| crystal | space group | functional | remark | formation energy per atom [eV/atom] |
|---|---|---|---|---|
| intermetallic ScNiCuAl | #216 | PBEsol | - | -0.52 |
| Hf6SeS5 | #189 | LDA | doubtful: it includes the strain energy of another functional's geometry | -1.60 |
| Ba2Cu2Cd2S5 | C2/m | PBEsol | - | -1.09 |
| ordered Hg0.75Zn0.25Se | #121 | MS-B86bl | - | -0.28 |